According to DFT-PBE, a sheet of Nb2S3Se has a formation energy of -1.05 eV per atom.

According to DFT-PBEsol, Al3Ta3As8 in #174 (on the lattice of Al3V3As8) has a DOS within ~0.4 eV of EF of 0.392 states/eV per atom.

At the SevenNet-l3i5 (machine-learned potential) level, Mg5Zn2O7 in I4/mmm shows an incompressibility of 151 GPa.

According to MACE-MPA-0 (machine-learned potential), VTi3Si8 in #25 has a V/N of 13.9 A^3/atom.

According to hybrid DFT (HSE06), Ni8CN in #225 has a largest atomic spin magnetic moment of 0.963 Bohr magnetons.

At the MACE-MPA-0 (machine-learned potential) level, hexagonal WSi2 in P6222 shows a formation energy of -0.29 eV per atom. As measured, WSi2 (I4/mmm) has a formation enthalpy of -0.325 eV/atom (298 K).

At the DFT (r2SCAN) level, Fe7Co in #229 shows a magnetic moment of 2.52 μ_B/atom.

At the TPSS level, SnSiO4 in #7 shows an electron band mass of 0.64 m_e.

At the DFT-PBE level, Ta5NbC2N4 in #8 (+3% uniaxial strain along [001]) shows a V/N of 12.0 A^3/atom.

According to PBE+D3(BJ), WSTe in #8 has a hole effective mass (harmonic mean over directions) of 1.083 m_e.

At the rSCAN level, PdAl in Pm-3m (on the lattice of NiAl) shows a DOS within ~0.2 eV of EF of 0.265 states/eV per atom and a ⟨vF⟩ of 11.51 10⁵ m/s.

At the DFT-PBE level, GdZnTl in #194 shows a magnetic moment of 2.45 μ_B/atom.

At the DFT-PBEsol level, Li2GaAlO4 in #12 (+3% biaxial strain in the (001) plane) shows an E_strain of 11.42 meV/atom and an average in-plane stress (σxx + σyy)/2 (tensile > 0) of 6.683 GPa.

According to DFT-PBEsol, Cu2PF in #166 (at 4 GPa) has a V/N of 11.7 A^3/atom.

At the DFT-PBEsol level, PbAl2ZrO6 in Imm2 (-3% biaxial strain in the (010) plane) shows a unit-cell parameter a of 5.210 Å, a unit cell dimension b of 7.692 Å, a lattice constant c of 5.106 Å, a calculated density of 7.276 g/cm^3, an average nearest-neighbor distance of 1.945 Å and a shortest Pb–neighbor distance in the first coordination shell of 2.300 Å.

At the PET-OMat-S (machine-learned potential) level, Pb6SSe3Te2 in #6 (+3% uniaxial strain along [001], other dimensions held) shows an E_strain of 3.073 meV/atom and a σ_uniaxial (tensile > 0) of 0.979 GPa.